Calculated properties

clean Si(111)-2×2 with adatoms, band of the umbrella of SiH3 bonded to Si (one mode per cell) at the reacting site after the step Si2H6(g) → Si2H5* + H* (at an adatom and the nearest rest atom (bare Si and bare Si)), slab model with a cell area of 1.5 nm² by r²SCAN+rVV10 (remark: the product may have lower forms) → band position (harmonic approximation) 864 cm^-1, harmonic vibrational frequency upon H-to-D isotopic substitution 639 cm^-1
OH-terminated α-cristobalite SiO2(101) with 4.9 single Si-OH groups per nm², band of the scissor of SiH2 bonded to two O (one mode per cell) at the reacting site after the step O-SiH3* + H2O → O-SiH2(OH)* + H2 (earlier: SiH3(NiPr2) binds at O-H and loses NiPr2 as HNiPr2), slab model with a cell area of 1.6 nm² by PBEsol (remark: such values missed their lab check in r2SCAN+rVV10; the product may have lower forms) → band position (harmonic approximation) 927 cm^-1
β-Si3N4(0001) (NH2: 6.0 nm⁻², NH: 6.0 nm⁻²), band of the antisymmetric N-H stretch of hydrogen-bonded NH2 bonded to Si (the higher in wavenumber of 2 such; one mode per cell) at the reacting site after the step N-MoF5* + NH3 → N-MoF4(NH2)* + HF (earlier: MoF6 binds at N-H and loses F as HF; one surface proton had also moved), slab model with a cell area of 1.5 nm² by rev-vdW-DF2 (remark: such values missed their lab check in r2SCAN+rVV10; the product may have lower forms) → band position (harmonic approximation) 3547 cm^-1